Computed values

Calculations on CuGeSb2S5 (space group P3m1) ((0001) plane strained biaxially by +1%) with rev-vdW-DF2 yield a strain component in the direction normal to (0001) of -1.037 %.

With LDA, we obtain for Ti2Nb3N5 (space group P-6m2) ((0001) plane strained biaxially by +1.6%) a strain component in the direction normal to (0001) of -0.498 %.